Computed values

According to r2SCAN+rVV10, the etch step *MoF + *F → MoF2(g) (the Mo is an adatom, and takes F from the terrace) on Mo(110) with 3.6×10¹⁴ cm⁻² F adsorbed on the terrace (in-plane supercell area: 1.12 nm2) (remark: not checked against measurements; the open-shell product is less sure) has an energy change of reaction through to fully separated products of 5.09 eV, a reaction energy of the product desorption step of 4.84 eV and an energy to desorb the gaseous product from its lowest-energy adsorbed form found of 5.25 eV. According to TASK on r2SCAN geometries, zinc-blende SiC (3C, F-43m) with 6.25% Ga substitution on the C sublattice (3.0×10²¹ dopants/cm³) (periodic dopants in the neutral charge state, lattice vectors of the r2SCAN-relaxed undoped host, spin-orbit effects omitted) (remark: not checked against measurements; its carriers are neither clearly free nor bound; the valence band edge is ill-defined) has a calculated mean energy of the majority-spin Ga p level in the gap (above the valence band edge) of 0.94 eV, a calculated bottom of the majority-spin Ga p level in the gap (above the valence band edge) of 0.50 eV, a calculated top of the majority-spin Ga p level in the gap (above the valence band edge) of 1.37 eV, a degree of filling of the majority-spin gallium p level in the forbidden gap of 87 % and a share on Ga of the majority-spin Ga p level in the gap of 32 %.